HSE06-D3(BJ)//r2SCAN+rVV10 run on amorphous MoO3 with 4.1 OH per nm² (a model of molybdenum's native oxide), carrying the product of Mo(cht)(CO)3 → Mo(cht)(CO)2* + CO, H2 adsorbed, simulation cell cross-section 1.46 nm² (remark: not checked against measurements; one patch of a glass that a learned potential made; the precursor's own reaction is doubtful; the reference surface relaxed to a lower form) finished: molecular adsorption energy (negative if bound) = -0.32 eV
r2SCAN+rVV10 run on clean W(110), Mo(CO)6 adsorbed on a full inhibitor layer of 1-octanethiol (bound by OctSH → C8H17S* + ½ H2; 6.1 per nm²), simulation cell cross-section 1.48 nm² (remark: not checked against measurements) finished: molecular adsorption energy (negative if bound) = -0.30 eV